DFT results

At the MACE-MPA-0 (machine-learned potential) level, the (11-20) surface of NbMoN [P3m1] (7.7 Å film) shows a surface energy γ of 2.1 J/m^2.
At the r2SCAN+SOC level, SrRuSi$_3$(100) [I4mm, tetragonal] (8.4 Å thick) (remark: doubtful: it includes the strain energy of another functional's geometry) shows a surface energy γ of 1.1 J/m^2.